Calculated properties

formula; case; method; remark; result
fluorinated monoclinic ZrO2(-111), with 18.0 F per nm²; "reaction Zr* + 4 F* + 2 CH3SH(g) → Zr vacancy + ZrF2(SCH3)2(g) + 2 HF(g) at a top Zr atom (originally bonded to 6 F; already out on the surface, 6.4 Å from its lattice site), in a rebuilt form of the surface, 1.33 nm² cell"; ωB97M-V//r²SCAN+rVV10; "r2SCAN+rVV10 missed its lab check on which materials etch; the surface has many rebuilt forms, and lower ones may exist; the surface is metastable, as it has a lower form"; net reaction energy per atom removed 4.49 eV
amorphous multicomponent oxide with In, Ga and Zn cations in a mole ratio of 1:2:1; "O atom (bonded to 2 In, 1 Ga and 1 Zn; 2.65 Å from the defect) at an O vacancy (charge 0; the missing O was bonded to 1 In and 2 Ga; nearest metals Ga at 1.5 Å, Ga at 1.6 Å, In at 2.3 Å, Zn at 2.9 Å and Zn at 2.9 Å)"; LAK on r²SCAN geometries; "such values missed their lab check; a learned potential made the glass"; ¹⁷O quadrupole coupling constant (C_Q) -2.91 MHz
initially bare InP(110), after adsorbing 4.1 I per nm²; reaction I(g) → I(surface), 1.47 nm² cell; r²SCAN+rVV10; "this method missed its lab check on metals; a rebuilt layer, which a real surface needn't reach"; mean energy change of the reaction on going from zero to this coverage -2.54 eV
rhombohedral AlLaO3; migration of the Ga interstitial, path: the lowest for long-range travel, charge +1; r2SCAN meta-GGA; "rough, as the host's stress is far from linear; a rival form or path lies close; not checked against measurements"; "migration energy Em at ΔV/V0 = -1.5% (hydrostatic) 1.141 eV; migration energy Em at ΔV/V0 = +1.5% (hydrostatic) 0.953 eV; migration barrier Em (ε_biaxial = +2%, (001) plane) 0.648 eV"